Calculated properties

compound & symmetry & theory & lowest ω$_{opt}$(Γ) (< 0 if imaginary) [cm-1] \\
\hline
monoclinic BaHfS$_{4}$ & C2/c & SevenNet-l3i5 (machine-learned potential) & 36.67 \\